| formula | space group | system | functional | remark | result |
|---|---|---|---|---|---|
| hydroxylated α-Al2O3(0001), with 15.3 bridging OH per nm² | - | reaction O-H* + Nb(OEt)5 → O-Nb(OEt)4* + EtOH (first ligand exchange), cell area 1.37 nm² | transition-state theory on rev-vdW-DF2//r2SCAN+rVV10 | r2SCAN+rVV10 missed its lab check on barriers; the products lie above the transition state | log10 surface reaction rate constant (s⁻¹, from the adsorbed state, 100 °C) 8.4; log10 surface reaction rate constant (s⁻¹, from the adsorbed state, 200 °C) 9.3; log10 surface reaction rate constant (s⁻¹, from the adsorbed state, 300 °C) 9.9; log10 surface reaction rate constant (s⁻¹, from the adsorbed state, 400 °C) 10.3 |
| gas-phase ligand exchange between HfHI3 and BH3 to form HfH2I2 and BH2I | - | - | collision-limit rate theory on PBE0-D3(BJ)//ωB97X-D3(BJ) | not checked against measurements; no saddle was found, and the real rate may be far lower; the pair may be trapped as a complex | upper bound on log10 k_HPL at 100 °C (k in cm³/molecule/s) -25.3; upper bound on log10 k_HPL at 200 °C (k in cm³/molecule/s) -21.5; upper bound on log10 k_HPL at 300 °C (k in cm³/molecule/s) -19.1; upper bound on log10 k_HPL at 400 °C (k in cm³/molecule/s) -17.3 |
| P at the Σ7(321)[-111] symmetric tilt GB in fcc Cu | - | GB solute coverage = 1.05 atoms nm⁻² | RPBE | the same calculation in r2SCAN missed its lab check | minimum segregation energy over all sites, relative to the most stable bulk Cu site (negative if bound) -0.79 eV |
| stibnite diantimony trisulfide | Pnma | Sn substituting for Sb, at the 4c position, 5 × S at ⟨d⟩ = 2.70 Å | r2SCAN+rVV10 with HSE06 band edges | this method missed its lab check | (+/-) CTL above the VBM 0.66 eV; (+/-) CTL below the CBM 1.17 eV |
| In-Ga-Zn oxide (amorphous, 3:1:2 metal atomic ratio) | - | O atom (bonded to 3 In and 1 Ga; 3.76 Å from the defect) at interstitial H (charge -1; as a hydroxyl; nearest metals Zn at 2.6 Å, In at 2.8 Å, Ga at 2.8 Å, In at 2.8 Å and Zn at 2.9 Å) | r²SCAN | such values missed their lab check; a learned potential made the glass; it may ionize in a larger cell; metals trap two of the electrons, and in HSE06 such forms are almost never as stable as charge +1 | ¹⁷O quadrupolar coupling constant C_Q -2.62 MHz; asymmetry parameter η of the electric field gradient tensor 0.57 |
| SiH2Cl2 adsorbate on the Si termination of Mo3Si(110) with an existing N(CH3)2 adlayer (3.7 N(CH3)2 nm⁻²) | - | supercell area of 1.35 nm² | rev-vdW-DF2 | the layer rearranges into a higher form than its reference, and a lower one may exist; the search may have missed a lower arrangement of the layer | net charge of the adsorbed species by Bader analysis -0.61 e; ΔΦ (after minus before adsorption) 0.73 eV; largest harmonic frequency of the adsorbed species 1547 cm⁻¹ |
| SiH4 adsorbed on Si-terminated IrSi(011) (axes b < a < c) precovered with 8.9 Cl per nm² | - | 1.57 nm² cell | r2SCAN+rVV10//rev-vdW-DF2 | the same calculation in rev-vdW-DF2 missed its lab check on clean surfaces; an adsorbed state may be short-lived | E_ads − E_ads(clean surface), positive if weaker 0.11 eV |
| m-zirconium(IV) oxide | - | Cl substituting for O paired with Sc substituting for Zr, charge -1, spin 1/2, on the O site with 3 Zr at a mean 2.09 Å, about C1 symmetry, nucleus: Zr with 7 O at 2.07 to 2.28 Å, 3.14 Å from the atom with the most spin | r2SCAN on HSE06 geometries | - | spin density integrated over the atom's Voronoi cell 0.172 electrons |
| amorphous ternary oxide containing indium and zinc in a mole ratio of 2 to 1 | - | In atom (bonded to 6 O; 2.72 Å from the defect) at interstitial H (charge -1; as a hydroxyl; nearest metals Zn at 2.3 Å, Zn at 2.4 Å, Zn at 2.7 Å, In at 2.7 Å and In at 3.0 Å) | LAK on r2SCAN geometries | such values missed their lab check, which had only other elements; a learned potential made the glass; it may ionize in a larger cell; metals trap two of the electrons, and in HSE06 such forms are almost never as stable as charge +1 | ¹¹⁵In quadrupolar coupling constant C_Q 136 MHz |
| amorphous Ga-Zn oxide (Ga:Zn = 1:2) | - | Zn atom (bonded to 4 O; 3.82 Å from the defect) at an O vacancy holding one H (charge -1; as H on metal; the missing O was bonded to 1 Ga and 3 Zn; nearest metals Zn at 1.8 Å, Zn at 1.9 Å, Ga at 2.3 Å, Zn at 2.4 Å and Zn at 3.3 Å) | r²SCAN | such values missed their lab check; a learned potential made the glass; metals trap two of the electrons, and in HSE06 such forms are almost never as stable as charge +1; includes a lasting rearrangement of the glass | zinc-67 quadrupolar coupling C_Q 25.1 MHz; asymmetry parameter η of the electric field gradient tensor 0.05 |
| HfH(NH2)Cl* fragmentation step giving HfHCl* + NH2* on a HfN(100) slab with an Hf/N mixed termination | - | - | r2SCAN+rVV10//rev-vdW-DF2 | the same calculation in rev-vdW-DF2 missed its lab check | intrinsic activation energy of the surface step, from the adsorbed reactant 1.26 eV |
| amorphous In-Zn oxide (In:Zn = 1:1) | - | O atom (neighbours Zn at 1.92 Å (which has 4 O), Zn at 2.01 Å (4 O), In at 2.22 Å (5 O), In at 2.27 Å (6 O)), defect-free, quenched sample 7, 1 eV broadening, energy scale calibrated to ZnO's measured peak | LAK with a full core hole on r2SCAN geometries | not checked against measurements; a learned potential made the glass | O K-edge absorption cross section at the 1st of 3 peaks 0.83 Mb; O K-edge absorption cross section at the 2nd of 3 peaks 0.96 Mb; σ_peak (O K-edge XAS, peak 3 of 3) 0.52 Mb |
| amorphous InGaZnO4 surface with 6.9 OH groups per nm² | - | band of the O-H stretch of weakly hydrogen-bonded OH bonded to Ga and In (one mode per cell) at the reacting site after the step O-H* + O-SiMe2(NMe2)* → (O)2SiMe2* + HNMe2 (earlier: SiMe2(NMe2)2 binds at O-H and loses NMe2 as HNMe2), 1.2 nm² surface cell | GGA-PBEsol | not checked against measurements; one small patch, and a learned potential made the glass; the product may have lower forms | integrated IR absorption intensity per cell, polarised along the surface normal 29 km/mol |
| wurtzite gallium mononitride | P6_3mc | Fe substituting for Ga paired with P substituting for N, charge 0, spin 5/2, about C3v symmetry, nucleus: Ga with 4 N at 1.96 to 1.97 Å, 5.54 Å from the atom with the most spin | DD-PBE0 on HSE06 geometries | - | e²qQ/h for ⁶⁹Ga 5.20 MHz; spin density integrated over the atom's Voronoi cell 0.004 electrons |
| rhombohedral Bi2Se3 | R-3m | interstitial Cl, with the pure elements as reservoirs | HSE | a lower state may be missing; the guest may have taken a host atom's site; not checked against measurements | charge-state -1 formation energy (EF at the VB maximum) 1.22 eV |
| gas-phase protolysis Ir(CH2CHCHCH2)Cp + HCl → Ir(CH2CHCHCH2)Cl + CpH | - | - | transition-state theory with Eckart tunneling on r2SCAN-D4//ωB97X-D3(BJ) | the same calculation in ωB97M-V missed its lab check on rates | log10(k∞/cm³ molecule⁻¹ s⁻¹) at 100 °C -25.5; log10(k∞/cm³ molecule⁻¹ s⁻¹) at 200 °C -22.8; log10(k∞/cm³ molecule⁻¹ s⁻¹) at 300 °C -21.0; log10(k∞/cm³ molecule⁻¹ s⁻¹) at 400 °C -19.7 |
| MoF6* dissociation to MoF5* + F* on the (112) face of Si-terminated tetragonal MoSi2 carrying 3.2 N(CH3)2 per nm² | - | supercell area of 1.24 nm² | harmonic transition-state theory on optB88-vdW//rev-vdW-DF2 | the same calculation in rev-vdW-DF2 missed its lab check on clean surfaces' barriers; the saddle is mainly another motion than the bond's breaking; may be too fast, as any rise to the separated fragments isn't counted | lg(k_fwd/s⁻¹) at 200 °C 6.7; lg(k_fwd/s⁻¹) at 300 °C 7.7; lg(k_fwd/s⁻¹) at 400 °C 8.3 |
| dimer-reconstructed Si(100)-(2×1) surface with each dimer atom capped by one Cl | - | etch step (*O)2(*SiCl)SiCl + Cl(g) → (*O)(*SiCl)SiCl2 + *O• (Cl• breaking the Si-O back bond, from the Si side; O inserted in two of its back bonds), 1.18 nm² supercell | RPBE//r2SCAN+rVV10 | r2SCAN+rVV10 missed its lab check on barriers; a lower path may exist; any barrier to the etchant's arrival is left out; its electronic state is in doubt; other bonds change too; semilocal DFT tends to lower or remove radicals' barriers; the saddle covers only a later part of the step | activation barrier relative to the initial state 0.24 eV |
| Ru2Al3 | I4/mmm | Li substituting for Ru, rich limits from the elemental reference phases or the onset of spontaneous vacancy formation, neglecting secondary compound phases | r²SCAN | not checked against measurements | solution energy of Li under Ru-rich conditions, relative to bulk Li 1.59 eV; solution energy of Li under Al-rich conditions, relative to bulk Li -0.33 eV |
| clean anatase-TiO2(101) slab | - | F atom (bonded to C; one of 2 alike) of intact adsorbed CHF3, θ = 0.86 nm⁻² | HSE06 ΔSCF on r2SCAN+rVV10 geometries | its lab check passed, but had no case like this | binding energy Eb of the fluorine 1s level with respect to the vacuum level of the surface without adsorbates (calibrated to one measured line) 693.74 eV |
| (001)-oriented ferroelectric PbZr0.5Ti0.5O3 film (P4mm) sandwiched between short-circuited nickel-terminated NiAl(001) electrodes | - | 16 cation planes thick, ending in (Zr,Ti)O2 below and PbO above, ordered alloy, CsCl-type NiAl strained to fit the film, abrupt single-domain model, polarized toward the top interface | PBEsol with a finer k-mesh on r2SCAN+rVV10 geometries | the same calculation in HSE06 missed its lab check | n-type SBH (polarization away from the interface) 1.20 eV; electron SBH at the interface on the head side of the polarization vector 0.54 eV; Φp (P pointing away from the interface) 1.20 eV; p-type SBH (polarization into the interface) 1.86 eV |
| bare (0001)-oriented slab of hexagonal La2O3 | - | F atom (in F4S; bonded to S, and to La of the surface; F-S 1.58 Å, F-surface La 3.00 Å) of reacted SF6 (split into F4S (on La) and 2 × F (on La)), θ = 0.83 nm⁻² | r2SCAN on r2SCAN+rVV10 geometries | other products may be lower; a little less sure, as it converged slowly | Bader charge of F with the core hole (hole charge included) 0.03 e; Bader electrons gained by the adsorbate upon core-hole creation (overestimates the charge transfer) 0.15 |
| amorphous In-Ga-Zn oxide (In:Ga:Zn = 2:1:2) | - | O atom (of a hydroxyl; neighbours Ga at 1.98 Å (which has 4 O), In at 2.24 Å (5 O), In at 2.31 Å (6 O); H at 1.031 Å; 1.03 Å from the defect) at interstitial H (charge +1; as a hydroxyl; nearest metals In at 2.6 Å, In at 2.7 Å, Ga at 2.7 Å, In at 2.8 Å and In at 3.0 Å), 1 eV broadening, energy scale calibrated to ZnO's measured peak | LAK with a full core hole on r2SCAN geometries | such values missed their lab check; a learned potential made the glass | O K-edge XANES onset energy at σ = 0.25 Mb 532.92 eV; E_centroid (O K-edge XAS, 528–548 eV) 539.93 eV; O K-edge XAS peak position (1st of 2 peaks) 534.4 eV; hν at the 2nd of 2 O K-edge absorption maxima 540.2 eV |
| gaseous FeCp(CO)2 | - | name: dicarbonyl(cyclopentadienyl)iron | binary-encounter-Bethe (BEB) theory on G0W0 levels//ωB97X-D3(BJ) | not checked against measurements | Maxwellian-averaged ionization rate coefficient at an electron temperature of 2 eV 8.1e-16 m³/s; Maxwellian-averaged ionization rate coefficient at an electron temperature of 3 eV 5e-15 m³/s; Maxwellian-averaged ionization rate coefficient at an electron temperature of 5 eV 2.8e-14 m³/s; Maxwellian-averaged ionization rate coefficient at an electron temperature of 10 eV 1.4e-13 m³/s |